Calculated properties

Pt3Rh [P63/mmc] by GGA-PBEsol → phonon-limited basal-plane resistivity at 300 K 22.44 μΩ cm, phonon-limited resistivity along the c axis at 300 K 24.31 μΩ cm, electron-phonon coupling constant λ 0.849, electronic MFP λ<sub>e</sub> (T = 300 K) 2.394 nm
monoclinic Be<sub>2</sub>Si<sub>2</sub>Bi<sub>3</sub>Sb [C2] by r²SCAN (remark: without LO-TO splitting) → highest optical phonon frequency at Γ 480 cm-1
Mg6Tl2N [Fm-3m] by HSE → E<sub>f</sub> -0.22 eV/atom
monoclinic ordered Zn<sub>0.5</sub>Cd<sub>0.25</sub>Hg<sub>0.25</sub>S<sub>0.75</sub>Se<sub>0.25</sub> [Pm] by HSE → calculated smallest direct gap 1.532 eV
trigonal Pd<sub>3</sub>AgCu<sub>2</sub> [P-3m1], +3.6% shear strain between [11-20] and [0001] by EAM (force field) → softest optical mode frequency at q = 0 (negative if unstable) 37.25 cm-1
orthorhombic Fr<sub>2</sub>ZnTe<sub>2</sub> [Ibam] by GGA-PBEsol (remark: without LO-TO splitting) → highest optical phonon frequency at Γ 182 cm-1
monoclinic Zr<sub>3</sub>TeS<sub>3</sub>Se<sub>2</sub> [Cm] by HSE → calculated E<sub>gap</sub> 0.50 eV
CrMn2Ga [Fm-3m], +2.4% biaxial strain in the (001) plane, other dimensions held by r²SCAN (remark: doubtful: the run may have ended in a false, metastable or unconverged electronic or spin state) → net magnetic moment μ 2.84 Bohr magnetons per atom
H6 Ni1 Pt1 [R-3] by SevenNet-l3i5 (machine-learned potential) → incompressibility 55 GPa
rhombohedral ordered GaTe<sub>0.5</sub>S<sub>0.5</sub> [R3m], at 2 GPa by PBEsol+D3(BJ) → calculated E<sub>gap</sub> 0.42 eV
monoclinic CsInS<sub>2</sub> [C2/c] by r²SCAN → ε<sub>s</sub> 8.2
monoclinic Ti<sub>2</sub>Sn<sub>2</sub>O<sub>7</sub> [C2/m] by PBEsol+SOC → calculated smallest direct gap 0.512 eV